First-principles data

amorphous Ga-Zn oxide (Ga:Zn = 2:1), O atom (bonded to 2 Ga and 1 Zn; 3.60 Å from the defect) at an O vacancy (charge +2; the missing O was bonded to 3 Ga; nearest metals Ga at 2.5 Å, Ga at 3.3 Å, Zn at 3.3 Å, Zn at 3.4 Å and Ga at 3.5 Å)
functional: DFT (r2SCAN)
remark: not checked against measurements; a learned potential made the glass; includes a lasting rearrangement of the glass; without the cell's charged background, about 0.2 eV higher per unit of positive charge; with the core hole its sign may differ
initial-state O 1s core-level binding energy shift relative to the O average in the defect-free film: -0.49 eV
initial-state O 1s core-level shift (CLS) from the same atom's binding energy in the pristine structure: -0.04 eV